First-principles data

The reaction Si-O + H2O → Si-OH + H-O of one molecule with one Si-O bond in amorphous phase of La2Si2O7 (at one 1.61 Å bond picked for a low transition state, with the attacked Si bonded to 4 O, and the leaving O to 1 Si and 2 La at angles of 115° and 144° to the bond) was studied in r²SCAN+rVV10 (remark: barely checked against measurements; a learned potential made the glass; other bonds change too; probably about 0.2 eV too low, to judge by coupled cluster on molecules; the search is unsure in glasses with a metal; the highest of 2 saddles; the attacked bond doesn't fully break), where its barrier height ΔE‡ relative to the infinitely separated molecule and glass equals 0.00 eV.
Within RPBE on r²SCAN geometries, an extra Ru atom in amorphous Ti42C17N41 (relaxed from the largest voids, mean over sites) (remark: the same calculation in r2SCAN missed its lab check; a learned potential made the glass; single hops understate the barrier to diffusion) is found to have a single-hop diffusion barrier, easiest hop of 1.37 eV and a formation energy of the saddle-point configuration of the lowest-barrier hop, with μ_Ru = E(bulk Ru) of 2.27 eV.
The etch step (*O)3SiCl + HF(g) + HF(g) → (*O)3SiF + HCl(g) + HF(g) (HF replacing Cl, with a second HF as the proton's relay) on α-cristobalite SiO2(101) with 4.9 Cl per nm² (1.63 nm² cell) was studied in HSE06-D3(BJ)//r²SCAN+rVV10, where its lowest unoccupied orbital energy ε_LUMO of the slab relative to E_vac (post-step, any volatile product removed) equals -1.57 eV.
O on P's site in zinc-blende InP in F-43m (net spin 0 μB at charge +1 and 1 μB at charge 0) was studied in r2SCAN (remark: such values missed their lab check), where its Franck–Condon energy E_FC in final charge state +1, from the ground-state geometry of initial charge state 0 equals 0.11 eV, its Huang–Rhys factor in charge state +1, starting from the geometry of charge state 0 equals 4.8, its effective mode energy in charge state +1, one-dimensional +1/0 configuration coordinate equals 20 meV, its Franck–Condon energy E_FC in final charge state 0, from the ground-state geometry of initial charge state +1 equals 0.11 eV, its Huang–Rhys factor in charge state 0, starting from the geometry of charge state +1 equals 4.6 and its effective mode energy in charge state 0, one-dimensional +1/0 configuration coordinate equals 20 meV.